r²SCAN+rVV10 run on α-cristobalite SiO₂(101) surface with 4.9 single silanol groups per nm², W atom (bonded to 5 Cl, and to O of the surface) of intact adsorbed WCl5, coverage 0.61 per nm² finished: shortest W–Cl bond = 2.24 Å, longest W–Cl bond length = 2.35 Å, W–O bond length to the surface = 2.24 Å, height above the topmost non-hydrogen atom of the adsorbate-free surface = 1.8 Å